Computed values

Q: What does transition-state theory on rev-vdW-DF2//r2SCAN+rVV10 give for the reaction O-H* + Hf(NMe2)4 → O-Hf(NMe2)3* + HNMe2 (Hf(NMe2)4 = tetrakis(dimethylamido)hafnium) at a full inhibitor layer of (3-aminopropyl)triethoxysilane (bound by APTES + H* → SiC7H18NO2* + C2H6O; 1.7 per nm²) on amorphous HfO2 with 6.7 OH per nm² (1.19 nm² cell, gas at 10 Pa) (remark: not checked against measurements; from a constrained structure, not a true saddle; one patch of a glass that a learned potential made; the separated products may be too high; the true top may be higher; with estimated vibrations)?
A: The log10 of the net turnover frequency in s⁻¹ at 150 °C, neglecting competing reactions is -17.4, the log10 of the net turnover frequency in s⁻¹ at 250 °C, neglecting competing reactions is -15.1 and the log10 of the net turnover frequency in s⁻¹ at 350 °C, neglecting competing reactions is -13.5.

Task: estimate the transition-state theory on r2SCAN+rVV10 result for the reaction MoO2Cl2 → MoOCl2(H)* + O* (in which the surface's Si-Ge bond parts, with what it took from the surface in brackets) at a full inhibitor layer of (dimethylamino)trimethylsilane (bound by SiMe3(NMe2) + H* → SiC3H9* + C2H7N; 3.3 per nm²), less one molecule per cell, on Si0.5Ge0.5(100) terminated with OH on the Si atom and H on the Ge atom of every dimer, on alternate sides of the row (at a gas pressure of 10 Pa, in a 1.22 nm² simulation cell) (remark: not checked against measurements; a structure isn't fully relaxed; from a constrained structure, not a true saddle; one random arrangement of the alloy; other bonds change too; the product can fall back, so it assumes a further step that takes 1 s; with estimated vibrations).
Answer: log10 of the net turnover frequency in s⁻¹ at 250 °C, neglecting competing reactions -6.0, log10 of the net turnover frequency in s⁻¹ at 400 °C, neglecting competing reactions -6.4 and log10 of the net turnover frequency in s⁻¹ at 550 °C, neglecting competing reactions -7.9

Task: estimate the transition-state theory on ωB97M-V//r2SCAN+rVV10 result for the reaction Ru(cymene)(chd·H)* + H2 → RuH(cymene)(chd·H)* + H* (with that H on an atom that held the fragment) on amorphous Ta2O5 with 4.7 OH per nm², functionalized through O-H* + Ru(cymene)(chd) → O-Ru(cymene)(chd·H)*, chd = cyclohexadiene (at a gas pressure of 10 Pa, in a 1.27 nm² simulation cell) (remark: not checked against measurements; a by-product's leaving isn't counted; a lower path may exist; a product has no bond to the surface, and might desorb; one patch of a glass that a learned potential made; other bonds change too; the product can fall back, so it assumes a further step that takes 1 s; the slab has a lower form; with estimated vibrations).
Answer: log10 of the net turnover frequency in s⁻¹ at 150 °C, neglecting competing reactions -7.4, log10 of the net turnover frequency in s⁻¹ at 250 °C, neglecting competing reactions -6.5, log10 of the net turnover frequency in s⁻¹ at 350 °C, neglecting competing reactions -7.2 and log10 of the net turnover frequency in s⁻¹ at 450 °C, neglecting competing reactions -7.7

Q: What does transition-state theory on r2SCAN+rVV10 give for the reaction Si-H* + Hf(NEtMe)4 → Si-NEtMe* + HfH(NEtMe)3 (Hf(NEtMe)4 = tetrakis(ethylmethylamido)hafnium) on α-cristobalite SiO2(101) with 4.9 Si-H per nm² (1.63 nm² cell, gas at 10 Pa) (remark: this method missed its lab check on sticking probabilities; an unconfirmed saddle; with estimated vibrations)?
A: The log10 of the net turnover frequency in s⁻¹ at 150 °C, neglecting competing reactions is -4.8, the log10 of the net turnover frequency in s⁻¹ at 250 °C, neglecting competing reactions is -5.1, the log10 of the net turnover frequency in s⁻¹ at 350 °C, neglecting competing reactions is -5.3 and the log10 of the net turnover frequency in s⁻¹ at 450 °C, neglecting competing reactions is -5.3.

Task: estimate the transition-state theory on r2SCAN+rVV10 result for the reaction MoO2Cl* + H2 → MoHOCl(OH)* on wurtzite CoO(0001) with 5.7 bridging OH per nm² (a model of cobalt's native oxide), carrying the product of MoO2Cl2 → MoO2Cl* + Cl* (at a gas pressure of 10 Pa, in a 1.40 nm² simulation cell) (remark: not checked against measurements; other bonds change too; the product can fall back, so it assumes a further step that takes 1 s; with estimated vibrations).
Answer: log10 of the net turnover frequency in s⁻¹ at 150 °C, neglecting competing reactions -14.4, log10 of the net turnover frequency in s⁻¹ at 250 °C, neglecting competing reactions -13.5, log10 of the net turnover frequency in s⁻¹ at 350 °C, neglecting competing reactions -13.2 and log10 of the net turnover frequency in s⁻¹ at 450 °C, neglecting competing reactions -12.9

Q: What does transition-state theory on r2SCAN+rVV10 give for the reaction MoO2(acac)2 → MoO2(acac)* + acac* (MoO2(acac)2 = bis(acetylacetonato)dioxomolybdenum) on bare Pt(111) (1.67 nm² cell, gas at 10 Pa) (remark: this method missed its lab check on sticking probabilities; a lower path may exist; a structure isn't fully relaxed; its electronic state is in doubt; the product can fall back, so it assumes a further step that takes 1 s; the saddle covers only part of the step; with estimated vibrations)?
A: The log10 of the net turnover frequency in s⁻¹ at 150 °C, neglecting competing reactions is -3.9, the log10 of the net turnover frequency in s⁻¹ at 250 °C, neglecting competing reactions is -0.5, the log10 of the net turnover frequency in s⁻¹ at 350 °C, neglecting competing reactions is 0.2 and the log10 of the net turnover frequency in s⁻¹ at 450 °C, neglecting competing reactions is -0.7.

Q: What does transition-state theory on r2SCAN+rVV10 give for the reaction MoO2Cl2 → MoO2Cl2* (between the inhibitors) at a full inhibitor layer of CF3C2H4SH (bound by CF3C2H4SH → C3H4SF3* + ½ H2; 5.9 per nm²), less one molecule per cell, on pristine Mo(110) (at a gas pressure of 10 Pa, in a 1.54 nm² simulation cell) (remark: not checked against measurements; from a constrained structure, not a true saddle; the reference layer relaxed to a lower form; the top may be a constrained point on the way into the layer; with estimated vibrations)?
A: The log10 of the net turnover frequency in s⁻¹ at 250 °C, neglecting competing reactions is -2.6, the log10 of the net turnover frequency in s⁻¹ at 400 °C, neglecting competing reactions is -2.1 and the log10 of the net turnover frequency in s⁻¹ at 550 °C, neglecting competing reactions is -1.8.

Task: estimate the transition-state theory on ωB97M-V//r2SCAN+rVV10 result for the reaction C5H13O3Si* + H2 → C5H14O3Si + H* at a full inhibitor layer of trimethoxy(propyl)silane (bound by Si(nPr)(OMe)3 + H* → SiC5H13O2* + CH4O; 2.0 per nm²) on W native oxide, modeled as a-WO3 with 4.1 OH/nm² (at a gas pressure of 10 Pa, in a 1.46 nm² simulation cell) (remark: r2SCAN+rVV10 missed its lab check on layers' densities and losses; one patch of a glass that a learned potential made; the adsorbed and transition states count from slightly different forms of the surface; the reference surface relaxed to a lower form).
Answer: log10 of the net turnover frequency in s⁻¹ at 150 °C, neglecting competing reactions -24.4, log10 of the net turnover frequency in s⁻¹ at 250 °C, neglecting competing reactions -19.2, log10 of the net turnover frequency in s⁻¹ at 350 °C, neglecting competing reactions -15.8 and log10 of the net turnover frequency in s⁻¹ at 450 °C, neglecting competing reactions -13.2